Calculated properties

r2SCAN ΔSCF run on a-GaZnO (Ga:Zn = 1:2), Ga atom (neighbours O at 1.79, 1.82 and 1.86 Å; H at 1.68 Å; nearest metal Zn at 3.17 Å; 1.68 Å from the defect) at an O vacancy holding one H (charge +1; as H on metal; the missing O was bonded to 1 Ga and 2 Zn; nearest metals Ga at 1.8 Å, Zn at 1.9 Å, Zn at 2.4 Å, Zn at 3.3 Å and Zn at 3.4 Å) (remark: not checked against measurements; a learned potential made the glass; without the cell's charged background, about 0.2 eV higher per unit of positive charge) finished: gallium 2p core-level binding energy minus its mean value in the film without defects = -0.12 eV
LAK ΔSCF on r2SCAN geometries run on amorphous In-Ga oxide (In:Ga = 1:5), Ga atom (with a share of the trapped electrons; neighbours O at 1.84, 1.88 and 1.91 Å; nearest metal In at 2.62 Å; 2.62 Å from the defect) at an O vacancy holding one H (charge -1; as H on metal; the missing O was bonded to 3 Ga; nearest metals Ga at 1.8 Å, Ga at 1.8 Å, Ga at 2.6 Å, Ga at 3.4 Å and Ga at 3.5 Å) (remark: not checked against measurements; a learned potential made the glass; metals trap two of the electrons, and in HSE06 such forms are almost never as stable as charge +1; includes a lasting rearrangement of the glass; without the cell's charged background, about 0.2 eV higher per unit of positive charge) finished: gallium 2p core-level binding energy minus its mean value in the film without defects = -0.33 eV
HSE06 ΔSCF on r2SCAN geometries run on a-GaZnO (Ga:Zn = 1:5), Ga atom (with a share of the trapped electrons; neighbours O at 1.91, 1.94 and 1.95 Å; nearest metal Zn at 2.42 Å; 1.6 Å from the defect) at an O vacancy with one H 2.8 Å away (charge -1; as H on metal; the missing O was bonded to 1 Ga and 2 Zn; the metals nearest to the vacant site are Zn at 1.5 Å, Ga at 1.6 Å, Zn at 1.9 Å, Zn at 3.2 Å and Zn at 3.5 Å) (remark: not checked against measurements; a learned potential made the glass; metals trap two of the electrons, and in HSE06 such forms are almost never as stable as charge +1; without the cell's charged background, about 0.2 eV higher per unit of positive charge) finished: gallium 2p core-level binding energy minus its mean value in the film without defects = -0.35 eV
LAK ΔSCF on r2SCAN geometries run on a-Ga2O3, Ga atom (neighbours O at 1.83, 1.86 and 1.87 Å; H at 1.63 Å; nearest metal Ga at 3.09 Å; 1.63 Å from the defect) at interstitial H (charge -1; as H on metal; nearest metals Ga at 1.6 Å, Ga at 1.8 Å, Ga at 3.3 Å, Ga at 3.3 Å and Ga at 3.4 Å) (remark: not checked against measurements; a learned potential made the glass; usually not the lowest form at this charge; without the cell's charged background, about 0.2 eV higher per unit of positive charge) finished: gallium 2p core-level binding energy minus its mean value in the film without defects = 0.01 eV
r2SCAN ΔSCF run on a-GaZnO (Ga:Zn = 5:1), Ga atom (neighbours O at 1.83, 1.83, 1.84 and 1.85 Å; nearest metal Ga at 2.79 Å; 3.03 Å from the defect) at interstitial H (charge +1; as a hydroxyl; nearest metals Ga at 2.4 Å, Ga at 2.5 Å, Ga at 2.9 Å, Ga at 3.0 Å and Ga at 3.0 Å) (remark: not checked against measurements; a learned potential made the glass; without the cell's charged background, about 0.2 eV higher per unit of positive charge) finished: gallium 2p core-level binding energy minus its mean value in the film without defects = 0.19 eV
r2SCAN ΔSCF run on a-GaZnO (Ga:Zn = 2:1), Ga atom (neighbours O at 1.87, 1.92, 1.96 and 2.08 Å; H at 1.61 Å; nearest metal Zn at 2.86 Å; 1.61 Å from the defect) at an O vacancy with one H 2.5 Å away (charge -1; as H on metal; the missing O was bonded to 2 Ga and 2 Zn; the metals nearest to the vacant site are Zn at 1.6 Å, Ga at 2.1 Å, Ga at 2.2 Å, Zn at 2.4 Å and Ga at 3.6 Å) (remark: not checked against measurements; a learned potential made the glass; metals trap two of the electrons; without the cell's charged background, about 0.2 eV higher per unit of positive charge) finished: gallium 2p core-level binding energy minus its mean value in the film without defects = -0.71 eV
HSE06 ΔSCF on r2SCAN geometries run on a-In–Ga–Zn–O with cation ratio In:Ga:Zn = 2:3:1, Ga atom (with a share of the trapped electrons; neighbours O at 1.88, 1.90 and 2.02 Å; nearest metal Ga at 2.44 Å; 1.7 Å from the defect) at an O vacancy (charge 0; the missing O was bonded to 2 Ga and 1 Zn; nearest metals Ga at 1.6 Å, Ga at 1.7 Å, Zn at 2.7 Å, Ga at 3.4 Å and Zn at 3.5 Å) (remark: not checked against measurements; a learned potential made the glass) finished: gallium 2p core-level binding energy minus its mean value in the film without defects = 0.05 eV